Q: What does EAM (force field) give for AgCu7 (P-6m2) (at 6 GPa)?
A: The volume is 13.2 Å3/atom.